{"formula": "NbTa2Li6O6", "sg": "P-31m", "xc": "PBE", "calculated band gap [eV]": 0.00}
{"formula": "Ti2PbMgO6", "sg": "I4mm", "xc": "MACE-MPA-0 (machine-learned potential)", "volume [Å³/atom]": 14.0}
{"formula": "FeAgAs", "sg": "P4/nmm", "xc": "PBEsol", "lattice constant a [Å]": 3.838, "lattice constant c [Å]": 6.006}
{"formula": "Mo3SeS5", "case": "two-dimensional (2D) nanosheet", "xc": "r²SCAN+rVV10", "calculated band gap [eV]": 1.75}
{"formula": "B2 AlPt", "sg": "Pm-3m", "case": "(110) face, t_film = 13.0 Å", "xc": "LDA", "density of states within about 0.2 eV of the Fermi level [states/eV per atom]": 0.347}
{"formula": "europium monosulfide", "sg": "Fm-3m", "xc": "PBE", "mean Fermi velocity [10⁵ m/s]": 1.623, "largest spin moment on one atom [μB]": 6.725}
{"formula": "ordered In0.5Ga0.5Se0.75Te0.25", "sg": "R3m", "case": "neutral native Ga interstitial, pure-element reservoirs, 32-atom supercell", "xc": "r²SCAN+rVV10", "formation energy [eV]": 1.48}
{"formula": "half-Heusler BiCoZr", "xc": "PBE", "remark": "doubtful: it includes the strain energy of another functional's geometry", "formation energy [eV/atom]": -0.40}
{"formula": "Fe2PtNi9", "sg": "P-3m1", "xc": "LAK", "net magnetic moment [μB/atom]": 1.13}
{"formula": "ordered Ga0.2Al0.8As", "sg": "Imm2", "case": "neutral As vacancy (next to 2 Al and 2 Ga), cell size N_atoms = 30", "xc": "PBEsol", "calculated widest gap near the Fermi level [eV]": 0.560, "calculated gap between filled and empty levels [eV]": 0.000}
{"formula": "Pt4Pd4Te15S", "sg": "P3m1", "xc": "PBEsol", "lattice constant a [Å]": 8.024, "lattice constant c [Å]": 10.21}
{"formula": "ordered Ge0.5Si2.5N4", "sg": "I-4", "case": "neutral N vacancy (next to 1 Ge and 2 Si), pure-element reservoirs, 28-atom supercell", "xc": "PBEsol", "remark": "doubtful", "formation energy [eV]": 4.29}
{"formula": "ordered Hf0.5Ti0.5O2", "sg": "Pmc2_1", "xc": "LDA", "calculated smallest direct gap [eV]": 2.982}
{"formula": "wurtzite zinc(II) sulfide", "sg": "P6_3mc", "case": "(10-10) face, t_film = 9.8 Å", "measured": "bulk ZnS (2H, P63mc): band gap 3.91 eV (2 K, gap at Gamma)", "xc": "PBEsol", "calculated smallest direct gap [eV]": 2.276}
{"formula": "lonsdaleite (carbon)", "case": "(0001) face, H-terminated 6.2 Å slab", "xc": "HSE06@PBE", "electron affinity [eV]": 0.73}
{"formula": "Hf2Pt5NiSi8", "sg": "Pm", "xc": "SevenNet-l3i5 (machine-learned potential)", "formation energy [eV/atom]": -0.61}